Computed values

Compound, Symmetry, Functional, Formation enthalpy [eV/atom]
PtIrSi (platinum iridium silicide), "F-43m, cubic", DFT (PBE), -0.63